[PBE+D3(BJ)] ordered InTe0.25Se0.25S0.5 in P3m1, (0001) plane strained biaxially by +2%: strain along the (0001) plane normal = -1.689 %
[DFT-PBE] In2GaAlO6 in P-6m2, -4.5% biaxial strain in the (0001) plane: strain along the (0001) plane normal = 3.861 %